Crystal	Symmetry	Case	Functional	Remark	Result
Ga2Al3P3As2	Cm, #8	V_Ga (q = 0) (next to 2 As and 2 P), 30-atom cell, from the pure elements	SevenNet-l3i5 (machine-learned potential)	-	formation enthalpy 2.7 eV
ordered Sn0.5Ge0.5	Imm2, #44	In_Sn (site 1 of 5), 20% In	RPBE	doubtful	electronic density of states near the Fermi level (within about 0.4 eV) 0.235 states/eV per atom
Zr3CuPd3Si2	P-62m, #189	-	DFT-LDA	doubtful: it includes the strain energy of another functional's geometry	enthalpy of formation -0.9 eV per atom
Zn3Si2GeN6	P31m, #157	Al_Si, 1 in 6	PBE+D3(BJ)	doubtful	total magnetic moment per cell 0.056 Bohr magnetons; largest local spin magnetic moment μ_spin 0.011 Bohr magnetons